First-principles data

monoclinic TaHfSi₄ [No. 13] was studied in GGA-PBE, where its DOS near E_F (about ±0.4 eV) equals 0.257 states/eV per atom.